Pbam Ru5Si3(110) on Pm-3m TlBr(110) | r²SCAN+rVV10 | shortest nearest-neighbour distance across the interface 2.51 Å | interface dipole potential 0.645 eV